{"compound": "Li5ReO6", "space_group": "C2/m, No. 12", "method": "r²SCAN", "bulk over shear modulus": 1.35, "longitudinal sound speed [km/s]": 6.02, "transverse sound speed [km/s]": 3.68, "mean sound speed [km/s]": 4.06, "Debye temperature [K]": 591, "minimum lattice thermal conductivity [W/(m K)]": 1.8}
{"compound": "SrGe2S5", "space_group": "Fd-3m, No. 227", "method": "r²SCAN+rVV10", "bulk over shear modulus": 1.91, "longitudinal sound speed [km/s]": 4.39, "transverse sound speed [km/s]": 2.44, "mean sound speed [km/s]": 2.72, "Debye temperature [K]": 278, "minimum lattice thermal conductivity [W/(m K)]": 0.61}
{"compound": "C12H12N2S2", "space_group": "P2_1, No. 4", "method": "r²SCAN+rVV10", "bulk over shear modulus": 2.54, "longitudinal sound speed [km/s]": 3.53, "transverse sound speed [km/s]": 1.80, "mean sound speed [km/s]": 2.01, "Debye temperature [K]": 276, "minimum lattice thermal conductivity [W/(m K)]": 0.84}
{"compound": "Bi2OSe2", "space_group": "P4/nmm", "method": "r²SCAN+rVV10", "bulk over shear modulus": 2.64, "longitudinal sound speed [km/s]": 3.45, "transverse sound speed [km/s]": 1.73, "mean sound speed [km/s]": 1.94, "Debye temperature [K]": 201, "minimum lattice thermal conductivity [W/(m K)]": 0.46}
{"compound": "Mg3Pd2Ga4", "space_group": "C2/m", "method": "r²SCAN", "remark": "metallic, and in good metals electrons carry most of the heat", "bulk over shear modulus": 2.36, "longitudinal sound speed [km/s]": 4.75, "transverse sound speed [km/s]": 2.47, "mean sound speed [km/s]": 2.77, "Debye temperature [K]": 321, "minimum lattice thermal conductivity [W/(m K)]": 0.82}
{"compound": "D019 CrCo3", "method": "r²SCAN", "remark": "metallic, and in good metals electrons carry most of the heat", "bulk over shear modulus": 1.42, "longitudinal sound speed [km/s]": 6.16, "transverse sound speed [km/s]": 3.71, "mean sound speed [km/s]": 4.11, "Debye temperature [K]": 548, "minimum lattice thermal conductivity [W/(m K)]": 1.5}
{"compound": "Sr2Pt3ZnAl4", "space_group": "P-4m2, No. 115", "method": "r²SCAN", "remark": "metallic, and in good metals electrons carry most of the heat", "bulk over shear modulus": 3.96, "longitudinal sound speed [km/s]": 4.04, "transverse sound speed [km/s]": 1.75, "mean sound speed [km/s]": 1.98, "Debye temperature [K]": 218, "minimum lattice thermal conductivity [W/(m K)]": 0.57}
{"compound": "InCrSe3", "space_group": "Cmc21", "method": "r²SCAN+rVV10", "bulk over shear modulus": 2.07, "longitudinal sound speed [km/s]": 3.41, "transverse sound speed [km/s]": 1.85, "mean sound speed [km/s]": 2.06, "Debye temperature [K]": 213, "minimum lattice thermal conductivity [W/(m K)]": 0.48}
{"compound": "Ca3Ag2Zn2P4", "space_group": "P-3m1, No. 164", "method": "r²SCAN", "bulk over shear modulus": 1.72, "longitudinal sound speed [km/s]": 5.32, "transverse sound speed [km/s]": 3.04, "mean sound speed [km/s]": 3.38, "Debye temperature [K]": 369, "minimum lattice thermal conductivity [W/(m K)]": 0.85}
{"compound": "SrNi4Cu8", "space_group": "I4/mmm, No. 139", "method": "r²SCAN", "remark": "metallic, and in good metals electrons carry most of the heat", "bulk over shear modulus": 2.48, "longitudinal sound speed [km/s]": 4.91, "transverse sound speed [km/s]": 2.51, "mean sound speed [km/s]": 2.81, "Debye temperature [K]": 357, "minimum lattice thermal conductivity [W/(m K)]": 1.0}
{"compound": "NbV2", "space_group": "P6_3/mmc, No. 194", "method": "r²SCAN", "remark": "metallic, and in good metals electrons carry most of the heat", "bulk over shear modulus": 4.38, "longitudinal sound speed [km/s]": 5.98, "transverse sound speed [km/s]": 2.50, "mean sound speed [km/s]": 2.83, "Debye temperature [K]": 341, "minimum lattice thermal conductivity [W/(m K)]": 1.0}
{"compound": "Gd7CoI12", "space_group": "P1, No. 1", "method": "r²SCAN+rVV10", "bulk over shear modulus": 1.70, "longitudinal sound speed [km/s]": 2.63, "transverse sound speed [km/s]": 1.51, "mean sound speed [km/s]": 1.68, "Debye temperature [K]": 151, "minimum lattice thermal conductivity [W/(m K)]": 0.29}
{"compound": "CaSc2O4", "space_group": "Cmcm, No. 63", "method": "r²SCAN", "bulk over shear modulus": 1.80, "longitudinal sound speed [km/s]": 8.51, "transverse sound speed [km/s]": 4.81, "mean sound speed [km/s]": 5.35, "Debye temperature [K]": 699, "minimum lattice thermal conductivity [W/(m K)]": 1.9}
{"compound": "La2ScZn", "space_group": "Imm2", "method": "r²SCAN", "remark": "metallic, and in good metals electrons carry most of the heat", "bulk over shear modulus": 1.60, "longitudinal sound speed [km/s]": 3.56, "transverse sound speed [km/s]": 2.08, "mean sound speed [km/s]": 2.31, "Debye temperature [K]": 225, "minimum lattice thermal conductivity [W/(m K)]": 0.46}
{"compound": "CaAs2O6", "space_group": "P-31m, No. 162", "method": "r²SCAN", "bulk over shear modulus": 1.83, "longitudinal sound speed [km/s]": 7.08, "transverse sound speed [km/s]": 3.98, "mean sound speed [km/s]": 4.43, "Debye temperature [K]": 584, "minimum lattice thermal conductivity [W/(m K)]": 1.6}
{"compound": "Ca3Ag4Al4", "space_group": "I-43m, No. 217", "method": "r²SCAN", "remark": "metallic, and in good metals electrons carry most of the heat", "bulk over shear modulus": 3.56, "longitudinal sound speed [km/s]": 4.38, "transverse sound speed [km/s]": 1.98, "mean sound speed [km/s]": 2.23, "Debye temperature [K]": 235, "minimum lattice thermal conductivity [W/(m K)]": 0.58}
{"compound": "Nb2Co2AlBi", "space_group": "I-42d, No. 122", "method": "r²SCAN", "bulk over shear modulus": 1.88, "longitudinal sound speed [km/s]": 5.58, "transverse sound speed [km/s]": 3.11, "mean sound speed [km/s]": 3.46, "Debye temperature [K]": 400, "minimum lattice thermal conductivity [W/(m K)]": 0.99}
{"compound": "Ca2Cu3Ga2", "space_group": "C2/m, No. 12", "method": "r²SCAN", "remark": "metallic, and in good metals electrons carry most of the heat", "bulk over shear modulus": 2.19, "longitudinal sound speed [km/s]": 4.38, "transverse sound speed [km/s]": 2.34, "mean sound speed [km/s]": 2.61, "Debye temperature [K]": 291, "minimum lattice thermal conductivity [W/(m K)]": 0.71}
{"compound": "La6GeSb5", "space_group": "C2/m, No. 12", "method": "r²SCAN+rVV10", "remark": "metallic, and in good metals electrons carry most of the heat", "bulk over shear modulus": 2.12, "longitudinal sound speed [km/s]": 3.89, "transverse sound speed [km/s]": 2.09, "mean sound speed [km/s]": 2.34, "Debye temperature [K]": 215, "minimum lattice thermal conductivity [W/(m K)]": 0.43}
{"compound": "Fe2(O2)F5", "space_group": "Imma, No. 74", "method": "r²SCAN+U", "bulk over shear modulus": 1.48, "longitudinal sound speed [km/s]": 4.46, "transverse sound speed [km/s]": 2.66, "mean sound speed [km/s]": 2.94, "Debye temperature [K]": 374, "minimum lattice thermal conductivity [W/(m K)]": 0.99}
{"compound": "Ba3Ag4Zn2", "space_group": "C2/m, No. 12", "method": "r²SCAN", "remark": "metallic, and in good metals electrons carry most of the heat", "bulk over shear modulus": 2.98, "longitudinal sound speed [km/s]": 2.88, "transverse sound speed [km/s]": 1.38, "mean sound speed [km/s]": 1.56, "Debye temperature [K]": 150, "minimum lattice thermal conductivity [W/(m K)]": 0.33}
{"compound": "FeNbF6", "space_group": "P-1", "method": "r²SCAN+U", "bulk over shear modulus": 0.92, "longitudinal sound speed [km/s]": 3.15, "transverse sound speed [km/s]": 2.10, "mean sound speed [km/s]": 2.29, "Debye temperature [K]": 282, "minimum lattice thermal conductivity [W/(m K)]": 0.69}
{"compound": "TiRuSi", "space_group": "P-62m, No. 189", "method": "r²SCAN", "remark": "metallic, and in good metals electrons carry most of the heat", "bulk over shear modulus": 2.04, "longitudinal sound speed [km/s]": 7.16, "transverse sound speed [km/s]": 3.90, "mean sound speed [km/s]": 4.35, "Debye temperature [K]": 535, "minimum lattice thermal conductivity [W/(m K)]": 1.4}
{"compound": "Ca2SnVO6", "space_group": "P2_1/c, No. 14", "method": "r²SCAN+U", "bulk over shear modulus": 1.90, "longitudinal sound speed [km/s]": 7.79, "transverse sound speed [km/s]": 4.33, "mean sound speed [km/s]": 4.83, "Debye temperature [K]": 635, "minimum lattice thermal conductivity [W/(m K)]": 1.8}
{"compound": "Sc2MnC2", "space_group": "C2/m, No. 12", "method": "r²SCAN", "remark": "metallic, and in good metals electrons carry most of the heat", "bulk over shear modulus": 1.41, "longitudinal sound speed [km/s]": 7.46, "transverse sound speed [km/s]": 4.50, "mean sound speed [km/s]": 4.98, "Debye temperature [K]": 620, "minimum lattice thermal conductivity [W/(m K)]": 1.6}
{"compound": "Ca3NiIn3Ge2", "space_group": "P-62m", "method": "r²SCAN", "remark": "metallic, and in good metals electrons carry most of the heat", "bulk over shear modulus": 1.41, "longitudinal sound speed [km/s]": 4.64, "transverse sound speed [km/s]": 2.80, "mean sound speed [km/s]": 3.10, "Debye temperature [K]": 327, "minimum lattice thermal conductivity [W/(m K)]": 0.72}
{"compound": "Ag2AuSbS4", "space_group": "Pmn21", "method": "r²SCAN", "bulk over shear modulus": 3.75, "longitudinal sound speed [km/s]": 3.00, "transverse sound speed [km/s]": 1.33, "mean sound speed [km/s]": 1.50, "Debye temperature [K]": 155, "minimum lattice thermal conductivity [W/(m K)]": 0.38}
{"compound": "Rb2MnBr4", "space_group": "I4/mmm, No. 139", "method": "r²SCAN+U+rVV10", "bulk over shear modulus": 2.46, "longitudinal sound speed [km/s]": 2.91, "transverse sound speed [km/s]": 1.49, "mean sound speed [km/s]": 1.67, "Debye temperature [K]": 154, "minimum lattice thermal conductivity [W/(m K)]": 0.31}
{"compound": "MnIn2Se2S2", "space_group": "R3m, No. 160", "method": "r²SCAN+rVV10", "bulk over shear modulus": 3.62, "longitudinal sound speed [km/s]": 3.80, "transverse sound speed [km/s]": 1.71, "mean sound speed [km/s]": 1.93, "Debye temperature [K]": 198, "minimum lattice thermal conductivity [W/(m K)]": 0.48}
{"compound": "MnO(PO4)", "space_group": "C2/c, No. 15", "method": "r²SCAN+U", "bulk over shear modulus": 1.56, "longitudinal sound speed [km/s]": 6.71, "transverse sound speed [km/s]": 3.94, "mean sound speed [km/s]": 4.37, "Debye temperature [K]": 585, "minimum lattice thermal conductivity [W/(m K)]": 1.6}
{"compound": "Y5Ir2Sb", "space_group": "I4/mcm, No. 140", "method": "r²SCAN", "remark": "metallic, and in good metals electrons carry most of the heat", "bulk over shear modulus": 2.82, "longitudinal sound speed [km/s]": 3.62, "transverse sound speed [km/s]": 1.77, "mean sound speed [km/s]": 1.99, "Debye temperature [K]": 202, "minimum lattice thermal conductivity [W/(m K)]": 0.46}
{"compound": "Sr2NiZn2P3", "space_group": "P6_3/mmc, No. 194", "method": "r²SCAN", "remark": "metallic, and in good metals electrons carry most of the heat", "bulk over shear modulus": 1.61, "longitudinal sound speed [km/s]": 5.41, "transverse sound speed [km/s]": 3.15, "mean sound speed [km/s]": 3.50, "Debye temperature [K]": 382, "minimum lattice thermal conductivity [W/(m K)]": 0.88}